Calculated properties

Calculations on Ca2GeI6 [R-3] with r²SCAN+rVV10 yield a net magnetic moment of 0.00 μB per atom.
Calculations on KSr2NF2 [P-3m1] with r²SCAN+rVV10 yield a net magnetic moment of 0.00 μB per atom.
With r²SCAN+rVV10, we obtain for IrSi3As3 [Cm] a net magnetic moment of 0.00 μB per atom.
With r2SCAN meta-GGA, we obtain for LaAgSn2O6 [Pmn21] a net magnetic moment of 0.00 μB per atom.